crystal  symmetry  case  method  remark  highest optical phonon frequency at Γ [cm⁻¹]
BiInF4  No. 15  -  r2SCAN  without LO-TO splitting  477
AlAsTe2  R3m  -  PET-OMAD-S (machine-learned potential)  without LO-TO splitting  248
FrK3Cl4  No. 65  -  HISS+SOC  without LO-TO splitting  162
CN6O  No. 62  at 4 gigapascals  HSE06+D3(BJ)  without LO-TO splitting  2380